Compound	Case	Theory	Remark	Result
HF-induced Si-Cl cleavage in Si(SiH<sub>3</sub>)<sub>3</sub>-Cl (halogen-etched Si cluster model, aqueous)	without additional explicit water molecules, etchant 1 mol L⁻¹, direct path (no adduct)	ωB97M-V/C-PCM//B3LYP-D4	this method missed its lab check	Gibbs energy of the reactant complex relative to the separated reactants (25 °C) 20.7 kJ/mol; Gibbs energy of the transition state relative to the separated reactants (Si-F forms, Si-Cl breaks and H transfer, 25 °C) 151.8 kJ/mol; Gibbs energy of the product complex relative to the separated reactants (25 °C) 9.5 kJ/mol
freestanding 1L h-BN	one impact of a neutral 5 eV Cl atom, incident along the surface normal, aim point 0.1 Å from the topmost B, trajectory 0.10 Å from a top B and 1.38 Å from a top N, T = 0 K, depth measured down from the topmost host atom (negative above)	r2SCAN molecular dynamics	one trajectory, not a mean	kinetic energy of the slab (at 1.3 fs) 0.00 eV; kinetic energy of the slab (at 13.1 fs) 0.01 eV; kinetic energy of the slab (at 24.9 fs) 0.02 eV; kinetic energy of the slab (at 39.2 fs) 0.68 eV; kinetic energy of the slab (at 41.2 fs) 1.13 eV; kinetic energy of the slab (at 81.5 fs) 2.17 eV